[r²SCAN+rVV10] a-SiO2, 1.4 free OH per square nanometre, top Si atom (originally bonded to 4 O) carrying 3 acnac (the surface has 3 H on its O atoms; acnac = 4-iminopent-2-en-2-olate), 1.45 nm² slab cell (remark: a state is an ion pair, not a neutral adsorbed molecule; a state may be metastable; another bridge of the slab opens too; one patch of a glass that a learned potential made; the site is in a strained three-membered ring; the surface is metastable, as it has a lower form): Bader charge of the Si atom = 3.31 e, total Bader charge of the ligands = -2.36 e, outward displacement of the Si atom = 2.59 Å, number of the Si atom's remaining bonds to the surface = 0.0